formula  symmetry  functional  remark  magnetic moment [μB/atom]
Ti3SiO6  P2_12_12_1  r2SCAN+U  -  0.0
LaYMgO4  P4/nmm  r²SCAN  -  0.0
Co4Pd6Pt4Be  I4/mmm  GGA-PBEsol  the magnetic order is undecided  0.6
K8SrCaW4ReO20(AsO4)  P1  HSE  -  0.0
Mn6AlGe  P4/mmm  r²SCAN  -  0.4
In2Zr3TiS8  R-3m  r²SCAN  -  0.0
dehydrated dioptase (CuSiO3)  -  r2SCAN+U+rVV10  -  0.0
AgPtAuO2  P-3m1  r²SCAN  -  0.0
Mo2SiO7  C2  r2SCAN+rVV10  the magnetic order is undecided  0.1
Ba2In2SnN4  P21/m  r²SCAN  -  0.0
CaLaCo2Ru2  Imm2  GGA-PBEsol  -  0.0
V2SiO6  C2/m  r2SCAN+U  the magnetic order is undecided  0.2
Li2Mn2GeO5  Cmc2_1  r2SCAN+U  -  0.0
Co6B  P63/mmc  r²SCAN  -  1.3
Lu4FeVO10  P1  r2SCAN+U  -  0.0
Cr(BF4)F2  P-42m  r2SCAN+U  -  0.0
HfBeSi  P63/mmc  r²SCAN  -  0.0
TaNb5WBi  Pmm2  r²SCAN  -  0.0
CoPd5  P4/mmm  r²SCAN  -  0.6
SrCrF6  C2/m  r2SCAN+U  the magnetic order is undecided  0.2
YVO4  P2_1/c  r²SCAN  -  0.0
Na2FeAlMo2O10  P3m1  r2SCAN+U  -  0.0
TiV3Co2AlB12  Imm2  r²SCAN  -  0.0
Mo5N6  P6322  r²SCAN  -  0.0